DFT results

Calculations on a surface Co atom (bonded to 9 Co, and to O of the adsorbate; level with the adsorbate-free surface's top heavy atom; one of 2 alike) beside reacted MoOCl4 (split into Cl2MoO (on Co) and 2 × Cl (on Co)) on adsorbate-free Co(0001) (surface concentration Γ = 1.19 nm⁻²) with RPBE ΔSCF on r2SCAN+rVV10 geometries (remark: its lab check passed, but had no case like this; its calibration, in a metal, may not carry over; other products may be lower; about the mean of a spin-split line) yield a Co 2p3/2 core-electron binding energy (CEBE) from EF on a scale anchored to one measured line of 778.14 eV.

Calculations on a surface Co atom (bonded to 7 Si, and to N of the adsorbate; 0.5 Å below the adsorbate-free surface's top heavy atom) beside intact adsorbed NH2 on Si-terminated bare CoSi2(111) surface (outermost trilayer Si-Co-Si) (surface concentration Γ = 0.91 nm⁻²) with r2SCAN ΔSCF on r2SCAN+rVV10 geometries (remark: its lab check passed, but had no case like this; its calibration, in a metal, may not carry over) yield a Co 2p3/2 core-electron binding energy (CEBE) from EF on a scale anchored to one measured line of 778.34 eV.